DFT results

Compound & System & Functional & Remark & Result \\
\hline
pristine Ir(111) & Cl atom (in Cl4Ta; bonded to Ta, and to Ir of the surface; one of 3 alike) of the adsorbed product of the step TaCl5 → TaCl4* + Cl*, adsorbate coverage of 0.98 per nm² & PBEsol ΔSCF on r2SCAN+rVV10 geometries & not checked against measurements; the product may have lower forms & core-level Cl 2p3/2 binding-energy shift (relative to Cl bonded to Ta in gaseous TaCl5, a mean over 5 such atoms, after adding the adsorbate-free surface's work function) -1.58 eV \\
bare β-Si3N4(10-10) & Cl atom (bonded to Si of the surface; one of 2 alike) of reacted SiCl4 (split into Cl2Si (on N) and 2 × Cl (on Si)), coverage 0.76 per nm² & r2SCAN ΔSCF on r2SCAN+rVV10 geometries & not checked against measurements; other products may be lower & core-level Cl 2p3/2 binding-energy shift (relative to Cl bonded to Si in gaseous SiCl4) -1.45 eV; initial-state part of the Cl 2p3/2 shift (relative to Cl bonded to Si in gaseous SiCl4) -0.34 eV; final-state (screening) part of the Cl 2p3/2 shift (relative to Cl bonded to Si in gaseous SiCl4) -1.11 eV \\
O-covered W(110) (0.50 ML, threefold sites, 2×1) & Cl atom (bonded to 3 W of the surface) of reacted MoO2Cl2 (split into ClMoO2 (on W) and Cl (on W)), adsorbate coverage of 0.88 per nm² & r2SCAN ΔSCF on r2SCAN+rVV10 geometries & not checked against measurements; other products may be lower & core-level Cl 2p3/2 binding-energy shift (relative to Cl bonded to Mo in gaseous MoO2Cl2, after adding the adsorbate-free surface's work function) -2.30 eV; initial-state part of the Cl 2p3/2 shift (relative to Cl bonded to Mo in gaseous MoO2Cl2, after adding the adsorbate-free surface's work function) 0.48 eV; final-state (screening) part of the Cl 2p3/2 shift (relative to Cl bonded to Mo in gaseous MoO2Cl2, after adding the adsorbate-free surface's work function) -2.78 eV \\
hydroxylated wz-ZnO(0001) (5.6 μ-OH nm⁻²) & Cl atom (bonded to Al, and to Zn of the surface; Cl-Al 2.46 Å, Cl-surface Zn 2.63 Å) of intact adsorbed AlCl3, adsorbate coverage of 0.92 per nm² & r2SCAN ΔSCF on r2SCAN+rVV10 geometries & not checked against measurements; the slab has an unscreened polarization field; partly dissociated, with a bond stretched by over 18%; at best metastable, as a reacted form is lower; a bond of the surface opens & core-level Cl 2p3/2 binding-energy shift (relative to Cl bonded to Al in gaseous AlCl3) -5.08 eV; initial-state part of the Cl 2p3/2 shift (relative to Cl bonded to Al in gaseous AlCl3) -3.38 eV; final-state (screening) part of the Cl 2p3/2 shift (relative to Cl bonded to Al in gaseous AlCl3) -1.70 eV \\
Si0.5Ge0.5(100), with OH on each dimer's Si and H on its Ge, on alternate sides of the row & Cl atom (bonded to Si of the surface) of reacted ClF3 (split into Cl (on Si) and 3 × F (on Si)), coverage 0.82 per nm² & HSE06 ΔSCF on r2SCAN+rVV10 geometries & not checked against measurements; one random arrangement of the alloy; other products may be lower & core-level Cl 2p3/2 binding-energy shift (relative to Cl bonded to 3 F in gaseous ClF3) -8.73 eV \\
pristine Mo(110) & Cl atom (in Cl2W; bonded to W) of reacted WCl6 (split into Cl2W (on Mo) and 4 × Cl (on Mo)), adsorbate coverage of 0.89 per nm² & PBEsol ΔSCF on r2SCAN+rVV10 geometries & not checked against measurements; other products may be lower & core-level Cl 2p3/2 binding-energy shift (relative to Cl bonded to W in gaseous WCl6, after adding the adsorbate-free surface's work function) -2.48 eV \\
hydroxylated alpha-phase Al2O3 (0001) with 15.3 × 10¹⁴ bridging OH groups per cm² & Cl atom (bonded to Sn; accepting 2 H bonds from O; one of 2 alike) of intact adsorbed SnCl2, adsorbate coverage of 0.73 per nm² & HSE06 ΔSCF on r2SCAN+rVV10 geometries & not checked against measurements & core-level Cl 2p3/2 binding-energy shift (relative to Cl bonded to Sn in gaseous SnCl2) -3.00 eV \\
structurally distorted (100)-oriented cubic TaN with a bare surface & Cl atom (bonded to B) of intact adsorbed BCl3, adsorbate coverage of 0.65 per nm² & r2SCAN ΔSCF on r2SCAN+rVV10 geometries & not checked against measurements; the thin slab distorts; the surface is metastable, as it has a lower form; the slab is probably too thin, so it may be 0.4 eV off; a bond of the surface opens & core-level Cl 2p3/2 binding-energy shift (relative to Cl bonded to B in gaseous BCl3, after adding the adsorbate-free surface's work function) -3.22 eV; initial-state part of the Cl 2p3/2 shift (relative to Cl bonded to B in gaseous BCl3, after adding the adsorbate-free surface's work function) -1.12 eV; final-state (screening) part of the Cl 2p3/2 shift (relative to Cl bonded to B in gaseous BCl3, after adding the adsorbate-free surface's work function) -2.10 eV \\